Computed values

We ran r2SCAN on orthorhombic Tl₂Cu₂SnSe₄ (Fmm2, No. 42) and found that its mean atomic volume is 25.0 Å³/atom.

When orthorhombic ordered Mg₀.₂₅Cd₀.₂₅Zn₀.₅Te (Amm2, No. 38) is calculated with MGGAC, the calculated largest gap near EF is 2.535 eV and the calculated energy separation between the highest filled and lowest empty states is 2.535 eV.

We ran PET-OMAD-S (machine-learned potential) on a neutral vacancy on the nitrogen sublattice in hexagonal Sc₄SnN₂S (P-6m2, No. 187) (32-atom host supercell, chemical potentials taken from the elemental phases) and found that its formation enthalpy is 4.87 eV.

When tetragonal MgSnBi₂ (I-42d, No. 122) is calculated with PBEsol, the formation energy per atom is 0.03 eV/atom.

We ran PBEsol on a phosphorus atom occupying a sulfur lattice site in orthorhombic BaAl₂S₂Se₂ (Cccm, No. 66) (sublattice concentration 1/8) and found that its total spin magnetic moment of the cell is 1 μ_B and its maximum site-projected spin moment is 0.387 μ_B.

When tetragonal Nb₅Mo (P4/mmm, No. 123) is calculated with r²SCAN+rVV10, the D(E) averaged from about 0.4 eV below to about 0.4 eV above EF is 1.151 states/eV per atom.

When a cubic ZrBi(001) slab (P2₁3, No. 198) (11.5 Å thick film) is calculated with r2SCAN, the γ_surf is 0.94 J m⁻².

We ran r2SCAN on a molybdenum atom occupying a titanium lattice site (next to 8 Al and 4 Ti) in tetragonal Ti₃InAl₂ (P4/mmm, No. 123) (sublattice concentration 1/12) and found that its D(E) averaged from about 0.4 eV below to about 0.4 eV above EF is 0.716 states/eV per atom.

When a tetragonal SrMg₂Ir₂(100) slab (I4/mmm, No. 139) (10.9 Å thick film) is calculated with r2SCAN, the work function φ is 3.75 eV.

When tetragonal Ti₂WCr₃ (P4/mmm, No. 123) is calculated with BEEF-vdW, the magnetic moment per atom is 0.24 μB/atom.

We ran HSE06 on a hexagonal LaPtPdIn(10-10) slab (P6₃mc, No. 186) (8.0 Å thick film) (remark: doubtful: it includes the strain energy of another functional's geometry) and found that its γ_surf is 1.35 J m⁻².

When Zn substituting for Cu in MgCuSb (Pnma) (1 in 8) is calculated with r2SCAN, the D(E) averaged from about 0.4 eV below to about 0.4 eV above EF is 0.166 states/eV per atom.